crystal; symmetry; theory; result
orthorhombic BaO3Si; -; r²SCAN; "barium phonon band centre 94 1/cm; silicon phonon band centre 585 1/cm; oxygen phonon band centre 465 1/cm"
Ba3CrHf2O9; C2/m; r2SCAN+U; "barium phonon band centre 113 1/cm; chromium phonon band centre 305 1/cm; hafnium phonon band centre 164 1/cm; oxygen phonon band centre 389 1/cm"
CoF4Rb2; I4/mmm; r2SCAN+U; "rubidium phonon band centre 92 1/cm; cobalt phonon band centre 221 1/cm; fluorine phonon band centre 239 1/cm"
10H-ZnS; P63mc; r²SCAN; "zinc phonon band centre 151 1/cm; sulfur phonon band centre 277 1/cm"
CdIn2S4; Fd-3m; r²SCAN; "cadmium phonon band centre 100 1/cm; indium phonon band centre 117 1/cm; sulfur phonon band centre 243 1/cm"
F2O6S2Sn; P2_1/c; r2SCAN+rVV10; "tin phonon band centre 96 1/cm; sulfur phonon band centre 678 1/cm; oxygen phonon band centre 503 1/cm; fluorine phonon band centre 339 1/cm"
AsBePSn; Cc; r²SCAN; "beryllium phonon band centre 470 1/cm; tin phonon band centre 142 1/cm; arsenic phonon band centre 177 1/cm; phosphorus phonon band centre 294 1/cm"
LaAlIrO6; P-31c; r²SCAN; "lanthanum phonon band centre 111 1/cm; aluminum phonon band centre 396 1/cm; iridium phonon band centre 202 1/cm; oxygen phonon band centre 453 1/cm"